Computed values

Crystal	Space group	Method	Remark	Result
YPdAl	Pbcm	r2SCAN	-	Y-site V$_{zz}$ -2.99 ×10²¹ V/m²; Y quadrupolar asymmetry parameter η$_Q$ 0.20; Pd-site V$_{zz}$ -6.22 ×10²¹ V/m²; Pd quadrupolar asymmetry parameter η$_Q$ 0.88; absolute value of the nuclear quadrupole coupling constant of palladium 99.2 MHz; maximum palladium nuclear quadrupole resonance (NQR) frequency 26.8 MHz
orthorhombic TcAl$_6$	Cmcm	r2SCAN	-	volume-normalized absorption cross section of a small nanosphere in water (400–700 nm) 7.3 μm²/μm³; volume-normalized absorption cross section of a small nanosphere in water (700–1350 nm) 3.3 μm²/μm³
monoclinic Pd$_3$PtB$_2$	Pm	r2SCAN	-	electronic density of states N(E$_F$) with SO coupling 0.27 per eV per atom
CuV2Se2S2	F-43m	r2SCAN	metallic, and in good metals electrons carry most of the heat	B/G 2.40; longitudinal speed of sound 5.31 km/s; v$_t$ 2.75 km/s; Debye velocity 3.08 km/s; T$_{Debye}$ 347 K; κ$_L$,min 0.86 W/m·K
orthorhombic BaCaZnSe$_3$	Cmcm	r2SCAN+rVV10	-	E$_{hull}$ 16 meV/atom; atomisation energy per atom 4.22 eV per atom; crystal density 4.92 g cm⁻³
tetragonal BaPtZnIn$_2$	P4/nmm	r2SCAN	-	n(In 5s) per atom summed over filled states 1.4; centre of gravity of the occupied In 5s states with respect to the Fermi energy -5.49 eV; n(In 5p) per atom summed over filled states 2.5; centre of gravity of the occupied In 5p states with respect to the Fermi energy -2.47 eV
Fe2Ni5Rh	Pbam	r2SCAN	-	Fermi-level density of states 0.43 per eV per atom
Ti4Ga3Al	Pmmm	r2SCAN	-	atomic volume 15.6 Å³/atom